Calculated properties

Formula; Symmetry; Functional; Remark; Energy of mixing ΔE_mix (reference states: MgH2 and CaH2, both in space group P42/mnm) [meV atom⁻¹]
CaMgH4; I4_1md; GGA-PBEsol; doubtful: the cell and its end members may not have kept one structure; 16.64